Calculated properties

LaAlO3 (LAO) (R-3c), diffusion of interstitial hydrogen, rhombohedral, 1+ charge state by r²SCAN → migration barrier (in all three dimensions) 0.21 eV
Al1 Nb2 (P4_2/mnm), (0 0 1) face, 4 Nb termination above Nb6Al5 and, on the other side, Nb6Al5 termination above 4 Nb by r²SCAN → mean surface energy 2.35 J/m², mean tensile surface stress averaged over directions 2.4 N/m
Ag2 Ge1 Mg1 S4 (I-4), substitutional nitrogen impurity at the sulfur site (N_S), at the chemical potential limit most favorable to the defect by r²SCAN with HSE06 band edges → formation energy with Fermi level at valence band top (charge +2) 3.45 eV, formation energy with Fermi level at valence band top (charge +1) 3.78 eV, formation energy with Fermi level at valence band top (charge 0) 3.20 eV, formation energy with Fermi level at valence band top (charge -1) 4.12 eV
diamond cubic silicon (Fd-3m), iron–germanium complex (Fe_i–Ge_Si) by HSE (remark: shallow levels aren't counted) → highest stable charge 1 e, lowest stable charge 0 e
CaZnO2 (Pna21), Al on Zn's site, in the growth that favours it most by r²SCAN with HSE06 band edges → formation energy with Fermi level at valence band top (charge +1) -2.90 eV, formation energy with Fermi level at valence band top (charge 0) 0.87 eV
F6 Ni1 Pb1 (R-3), (0001) face, half a plane of Ni termination above 3 F by r²SCAN+U → moment within spheres of topmost atoms (Ni) 1.74 μB
α-pentalithium aluminate, vacant oxygen site (Va_O), 8c site (0.23, 0.24, 0.75) by DD-RSH-CAM (remark: further charges may be stable) → transition level above valence band (+2/+1) 4.34 eV, transition level below conduction band (+2/+1) 4.78 eV, transition level above valence band (+1/0) 5.38 eV, transition level below conduction band (+1/0) 3.74 eV
Mo2N (dimolybdenum nitride) (P6_3/mmc), (10-10) face, Mo2N termination above Mo2N by r²SCAN → work function 4.66 eV; vs measured: Mo2N (phase not stated): work function 5.33 eV